Calculated properties

When HfInLi₂Zn₂ (I4/mmm) is calculated with r2SCAN+SOC (remark: doubtful), the energy of mixing from Li2HfZn3 and Li2HfIn3 in the P4/mmm structure is 4.903 meV/atom.